Calculated properties

| Formula | Space group | Case | Functional | Remark | Result |
|---|---|---|---|---|---|
| L12 PtNi$_3$ | Pm$\bar{3}$m, no. 221 | (311)-oriented surface, 4.3 Å film | PET-OMat-S (machine-learned potential) | - | surface energy 2.15 J/m2 |
| IrAl$_2$O$_6$ | P4$_2$/mnm, no. 136 | neutral Al antisite on the Ir site, 36-atom cell | HSE06 hybrid DFT | - | density of states within about 0.4 eV of the Fermi level 0.183 states/eV per atom |
| CdHgTe$_2$ | I$\bar{4}$2d, no. 122 | (110)-oriented surface, 9.2 Å film | r2SCAN meta-GGA | - | theoretical smallest direct gap 1.312 eV |
| BaSrCu2Si2 | - | (11-20) film, about 8 Å thick, with Cs for the outermost Ba | r2SCAN meta-GGA | - | theoretical band gap 0.00 eV |
| Ca$_2$PdAu | Fm$\bar{3}$m, no. 225 | (110)-oriented surface, 12.5 Å film | HISS+SOC | - | theoretical band gap 0.00 eV |
| BaSrCd2Cr4O16 | P-4m2 | - | PET-MAD-S 1.6 (machine-learned potential) | - | highest zone-centre vibration of the computed cell 982.2 cm⁻¹ |
| Hf3PtS4Te4 | P2/m | sheet, 1 layer | rVV10 | - | density of states within about 0.2 eV of the Fermi level 0.306 states/eV per atom |
| FrNa$_2$AsS$_4$ | I$\bar{4}$2m, no. 121 | (100)-oriented surface, 3.6 Å film | DFT (PBEsol) | - | electron affinity 3.28 eV |
| Bi3SbSeTe5 | R3m | S substituting for Se, 1 in 4 | r2SCAN+D3(BJ) | - | substitution energy 0.01 eV |
| VMoRu | P4/nmm, no. 129 | - | r2SCAN meta-GGA | - | lattice constant a 3.030 Å; lattice constant c 9.281 Å |
| AgCuSb | I4/mmm, no. 139 | (100)-oriented surface, 8.3 Å film | BEEF-vdW | - | work function 4.54 eV |
| K4AgAuP2 | C2/m | neutral P vacancy, 32-atom cell | HSE06 hybrid DFT | - | theoretical gap between filled and empty levels 0.000 eV |
| SnCl$_2$ | C2/m, no. 12 | two-dimensional (2D) nanosheet, 1 layer | r2SCAN+rVV10 | - | electron affinity 3.94 eV |
| RbFeS$_2$O$_8$ | P$\bar{3}$, no. 147 | N incorporated on the O sublattice (4-fold site), 1 in 24 | HSE06 hybrid DFT | not the ground state | theoretical gap between filled and empty levels 1.694 eV; net spin moment of the cell 16 μB; largest spin moment on one atom 4.293 μB |
| LaPbO2Cl | P21/m | Zr substituting for La, 1 in 6 | vdW-DF2 | doubtful: it includes the strain energy of another functional's geometry | substitution energy 1.96 eV |
| Rb$_4$AuBr$_2$Cl | P2/m, no. 10 | - | PET-OMAD-S (machine-learned potential) | - | bulk modulus 14 GPa |